DFT results

## trigonal Zn8AgSc3 (P3m1, No. 156)
vdW-DF2 results
volume per atom: 17.2 Å3/atom

## monoclinic Ag3AuCu (C2/c, No. 15)
vdW-DF-C09 results
remark: doubtful: the k-mesh, or the interpolation on it, may be too coarse
electronic DOS in a window of about ±0.4 eV centered on the Fermi energy: 0.265 states/eV per atom

## ScVCr2O6 (R3), neutral H interstitial, 40-atom cell, from the pure elements
r²SCAN+rVV10 results
remark: doubtful: it includes the strain energy of another functional's geometry
formation energy E_f: 0.38 eV

## monoclinic ordered InP0.625As0.375 (Cm, No. 8)
GW (G0W0@r²SCAN) results
calculated max. energy gap near EF: 0.855 eV
calculated occupied-unoccupied gap: 0.855 eV

## trigonal Sr7Ba2 (P-3m1, No. 164), (10-10) facet, 11.6 Å thick film
MACE-MPA-0 (machine-learned potential) results
specific surface energy: 0.30 J m⁻²

## tetragonal BiLa2Te (I4_1/amd, No. 141)
LDA results
remark: doubtful: it includes the strain energy of another functional's geometry
ΔHf: -1.32 eV per atom

## orthorhombic Al2GaAg3 (Pmmn, No. 59)
mBEEF results
remark: doubtful
electronic DOS in a window of about ±0.4 eV centered on the Fermi energy: 0.219 states/eV per atom

## delafossite InAgO2, vanadium on the In site, site fraction 1/7
r²SCAN+D3(BJ)-ATM results
net magnetic moment of the simulation cell (spin only): 1.999 μ_B
maximum site-projected spin moment: 1.624 μ_B

## tetragonal GaZn3Ba (I4mm, No. 107), (100) facet, 9.0 Å thick film
HSE12s results
remark: doubtful: it includes the strain energy of another functional's geometry
specific surface energy: 0.71 J m⁻²

## hexagonal SnSc4C2Se (P-6m2, No. 187), neutral Sc vacancy (VSc) (site 2 of 2), 32-site supercell
HISS results
remark: doubtful: the average over energy may be far from the value at the Fermi level itself, and can even change the other way
electronic DOS in a window of about ±0.4 eV centered on the Fermi energy: 0.173 states/eV per atom

## trigonal ordered Hf2.5Ti0.5CN2 (P-3m1, No. 164), neutral Hf vacancy (VHf) (site 3 of 3), 36-site supercell
HISS results
electronic DOS in a window of about ±0.4 eV centered on the Fermi energy: 0.189 states/eV per atom

## monoclinic AgBaI3 (C2/m, No. 12), (001) facet, 20.3 Å thick film
rMS-RPBEl results
ionization potential (IP): 5.23 eV

## rhombohedral ordered In0.25Al0.75P0.5Sb0.5 (R3m, No. 160), (11-20) facet, 10.5 Å thick film
PBEsol results
ionization potential (IP): 5.06 eV

## orthorhombic Ga3NiMg2 (Cmcm, No. 63), (010) facet, 12.7 Å thick film
LDA results
work function φ: 4.00 eV

## TiTa2Si2 (P4/mbm), Sb substituting for Si, 1 in 12
PET-OMAD-S (machine-learned potential) results
substitution energy: 2.40 eV

## rhombohedral NbSc6O12 (R-3, No. 148), neutral O vacancy (VO) (4-fold site), supercell size: 38 atoms, reference: pure elements
PBEsol results
formation energy E_f: -0.51 eV